First-principles data

| Formula | Case | Method | Remark | Direct multiphonon capture cross-section at 300 K (electron capture at charge +5) [cm²] |
|---|---|---|---|---|
| baddeleyite-type hafnium(IV) oxide | arsenic on the oxygen site, O site surrounded by 4 Hf atoms averaging 2.20 Å away, m_tot(q = +5) = 0 μB, m_tot(q = +4) = 1 μB, q = +5 not in its ground-state configuration | r²SCAN + one-dimensional multiphonon theory with HSE06 coupling | it has rearranged away from the named sites; one charge is never the lowest (negative U); an unsure charge correction; from an extrapolated curve; other routes probably dominate; such values missed their lab check badly, and real capture can be far faster | 1e-16 |